gaseous ZnCl2(C2H4)⁺, doublet, in loosely held pieces, cation of: dichloro(ethylene)zinc
functional: ωB97X-D3(BJ)
remark: DFT may falsely share the charge between the ion's pieces
zero-point energy: 1.496 eV

α-cristobalite SiO2(101) with 4.9 single silanols per nm², band of the antisymmetric C-H stretch of CH3 bonded to Si (4 modes per cell) at the reacting site after the step O-H* + SiMe3Cl → O-SiMe2Cl* + CH4, 1.6 nm² cell
functional: rev-vdW-DF2
remark: such values missed their lab check in r2SCAN+rVV10; the product may have lower forms
harmonic wavenumber (intensity-weighted mean): 3023 cm-1

beta-silicon nitride, substitutional osmium on the silicon site, M_tot = 2 μ_B at q = +2, M_tot = 1 μ_B at q = +1
functional: DD-r2SCAN
remark: the spin is unsure
transition level above valence band (+2/+1): 0.64 eV
transition level below conduction band (+2/+1): 6.31 eV

non-crystalline In–Ga–Zn oxide with [In]:[Ga]:[Zn] = 3:2:1, Ga atom (neighbours O at 1.84, 1.84 and 1.88 Å; H at 1.59 Å; nearest metal Ga at 3.00 Å; 1.59 Å from the defect) at an O vacancy holding two H (charge 0; as two H on metals; the missing O was bonded to 2 In, 1 Ga and 1 Zn; nearest metals Zn at 1.9 Å, Ga at 2.1 Å, In at 2.5 Å, In at 3.1 Å and In at 3.6 Å)
functional: LAK ΔSCF on r2SCAN geometries
remark: not checked against measurements; a learned potential made the glass
core-level Ga 2p binding-energy shift (relative to its element's mean in the defect-free film): -0.18 eV

a-HfO2 with an OH site density of 6.7 sites/nm², reaction C2H2N3* + H* → triazole at a full inhibitor layer of 1,2,4-triazole (bound by triazole + OH* → C2H2N3* + H2O; 4.2 per nm²), slab cell with a surface area of 1.19 nm²
functional: rev-vdW-DF2//r2SCAN+rVV10
remark: r2SCAN+rVV10 missed its lab check on layers' densities and losses; one patch of a glass that a learned potential made; other bonds change too
activation barrier: 1.07 eV
reaction energy (to the adsorbed products): 0.20 eV
reaction energy (to the separated products): 1.60 eV
desorption energy of the gaseous product: 1.41 eV

Si-N cleavage reaction in silicon nitride wet etching by aqueous OH⁻ (model cluster Si(NH2)2F-NH2), 1 M etchant, 3 more waters treated explicitly, associative channel
functional: ωB97M-V/SMD//B3LYP-D4
remark: this method missed its lab check
Gibbs energy of the fourth intermediate relative to the separated reactants (adduct, 25 °C): -5.4 kJ/mol
Gibbs energy of the product complex relative to the separated reactants (25 °C): -40.5 kJ/mol

pair of neutral He and Rb atoms in vacuum, sign convention: + for a positive Rb end, state: lowest found
functional: scalar-relativistic r2SCAN
dipole moment (2.2 Å apart): -1.96 D
dipole moment (2.4 Å apart): -1.99 D
dipole moment (2.6 Å apart): -1.91 D
dipole moment (2.8 Å apart): -1.77 D
dipole moment (3 Å apart): -1.59 D
dipole moment (3.25 Å apart): -1.35 D

clean Ru(0001) surface, bis(cyclopentadienyl)cobalt adsorbed, at a gas pressure of 10 Pa, in a 1.01 nm² simulation cell
functional: transition-state theory on r2SCAN+rVV10
log10 of the equilibrium fractional coverage by the intact molecule, ignoring reactions (250 °C): 0.0

Si(110):H, one H on each top Si atom, after substituting Cl for 4.8 H per nm², A = 1.25 nm² per surface cell
functional: r2SCAN+rVV10
mean Bader charge (added Cl bonded to 1 Si): -0.77 e
mean Cl-Si bond length (added Cl bonded to 1 Si): 2.080 Å

beta-gallium oxide (C2/m, monoclinic), carbon–carbon complex (C(O)–C(O)), most stable configuration of each charge state
functional: DFT-HSE06
remark: the supercell may bias an open shell's anisotropy; not checked against measurements
transition level above the valence band top at a hydrostatic volume change of -1.5% (+2/+1): 2.821 eV
transition level above the valence band top at a hydrostatic volume change of +1.5% (+2/+1): 2.892 eV
transition level above the valence band top at -2% biaxial strain in the (001) plane (+2/+1): 2.842 eV
transition level above the valence band top at -1% strain under uniaxial stress along [100] (+2/+1): 2.874 eV
transition level above the valence band top at +1% strain under uniaxial stress along [100] (+2/+1): 2.840 eV

F_O substitution in the W(110)/amorphous Al2O3/W(110) sandwich containing 6.2 extra O per nm², at interface 1, 1.8 Å away from the last atomic plane of the electrode, bonded to 1×Al and 3×W, 8.8×10¹³ cm⁻²
functional: DFT-r2SCAN
remark: one site in one model; the defect moves or rebonds away from this site; not checked against measurements
formation energy at the electrode's Fermi level (against F2 molecules and O2 molecules): 0.37 eV

pair of neutral Cr and Hf atoms in vacuum, zero of energy at infinitely separated atoms, lowest electronic state obtained
functional: scalar-relativistic Hartree-Fock
remark: not checked against measurements
interaction energy (0.7 Å apart): 646.9 eV
interaction energy (0.8 Å apart): 367.0 eV
interaction energy (0.9 Å apart): 213.9 eV

benzaldehyde adsorbed on amorphous Al2O3 with 7.2 OH per nm², coverage 0.90 per nm², intact
functional: r2SCAN+rVV10
remark: one small patch, and a learned potential made the glass; the surface is metastable, as it has a lower form
net Bader charge on the adsorbate: 0.00 e
vacuum level shift on adsorption: -0.69 eV

oxygen-deficient Al-doped rutile TiO2 (2 Ti-site Al and 1 O vacancy in 8 f.u.), most stable configuration found, (101)-oriented film, +2% in-plane biaxial strain, P1 symmetry
functional: r2SCAN+rVV10
remark: not checked against measurements
strain energy relative to the stress-free cell: 24.6 meV per formula unit
mean in-plane stress (positive if tensile): 6.1 GPa

Co adatom on Rh(111)
functional: RPBE
remark: the same calculation in r2SCAN+rVV10 missed its lab check on barriers
hopping diffusion barrier in the easiest direction: 0.159 eV

diamond (carbon), boron-vacancy complex (B(C)–V(C)), charge 0, spin 1/2, about Cs symmetry, nucleus: C with 4 C at 1.51 to 1.56 Å, 1.51 Å from the atom with the most spin, mean of 2 alike
functional: PBEsol on HSE06 geometries
remark: may be spin-contaminated
isotropic ¹³C hyperfine coupling a: -10.0 MHz
axial ¹³C hyperfine coupling b (A∥ = a + 2b): 1.02 MHz
net spin on the atom (in its Voronoi cell): 0.002 electrons